Simulation summary

| Compound | Case | Functional | Remark | ²H C_Q [MHz] | EFG tensor asymmetry |
|---|---|---|---|---|---|
| a-InGaZnO4 cooled at a rate of 270 × 10¹² K/s | H atom (neighbours Ga at 1.61 Å (which has 3 O), Zn at 2.02 Å (3 O); nearest O at 2.62 and 2.65 Å) at an O vacancy holding two H (charge 0; as two H on metals; the missing O was bonded to 2 Ga and 1 Zn; nearest metals Zn at 1.8 Å, Ga at 2.0 Å, Ga at 2.2 Å, In at 3.6 Å and Zn at 3.7 Å) | LAK on r²SCAN geometries | such values missed their lab check, which had only other elements; a learned potential made the glass; includes a lasting rearrangement of the glass | 0.076 | 0.08 |